{"compound": "U3V2O11(SeO4)3", "space_group": "C2", "method": "r2SCAN+rVV10", "ΔHf [eV/atom]": -2.1}